Calculated properties

compound & case & theory & remark & result \\
\hline
NbOI2-type TiOBr2 monolayer & in a form with no polar shift, on the polar form's lattice & DFT-LDA & not checked against measurements & energy referenced to the polar configuration 63.90 meV per 8-atom cell \\
an NbOI2-type monolayer of TaOF2 & second-lowest form kept from a search in a 2×1 cell, on the polar form's lattice, space group Pmmm & r²SCAN+rVV10 & not checked against measurements; it has no polar well; only roughly relaxed, and may have returned to the polar or another known form & energy referenced to the polar configuration 0.0 meV per 8-atom cell; absolute electrostatic potential step across it 0.00 V; thickness measured from the bottom atomic plane to the top atomic plane 3.19 Å \\
NbOI2-type NbOF2 monolayer & in a form with no polar shift, on its own relaxed lattice & DFT (PBEsol) & not checked against measurements & energy referenced to the polar configuration 6.4 meV per 8-atom cell \\
2D NbOI2 (monolayer, NbOI2 prototype) & at +4% strain along the metal-oxygen chain axis with the other axis held, in a form with no polar shift, on the polar form's lattice & DFT (PBEsol) & not checked against measurements & energy referenced to the polar configuration 221.23 meV per 8-atom cell \\